At the one-shot HSE06 on r2SCAN+rVV10 orbitals and geometries level, an unsupported w-AlN(10-10) film (P6_3mc, 6 cation layers) (1 Ga (on Al) per 92 Å² 3×2 cell, clean faces, dopants in the first cation layer) (remark: not checked against measurements) shows a solution energy (taking up wurtzite GaN and giving off wurtzite AlN) of -0.319 eV per Ga.